DFT results

NaAgPbSnCl6 [R3]; PET-OMat-S (machine-learned potential); volume: 29 Å³ per atom
Mg2MnI6 [C2/m], on the lattice of Mg2CaI6; rVV10; lowest optical phonon at the zone centre (negative if imaginary): 40.26 cm⁻¹
Rb3P [P6_3/mmc]; SCAN; energy of formation: -0.3 eV per atom
Cd2Sc3InO8 [R-3m], (0001) biaxial strain, ε = -1.2%; r²SCAN (remark: without LO-TO splitting); top optical phonon: 639 cm⁻¹
SrCa2PbTe4 [P2/m]; GLLB-SC (remark: doubtful); mean electron mass: 0.29 electron masses
CsAlBiH [P3m1]; HSE06; volume: 30 Å³ per atom
Sb2O3 [P21/c]; HSE06+D3(BJ); lowest optical phonon at the zone centre (negative if imaginary): 23.92 cm⁻¹
Y2OS2 [Ibam]; PBEsol; transverse speed of sound in a polycrystal: 3.100 km/s; elastic Debye temperature: 387.9 K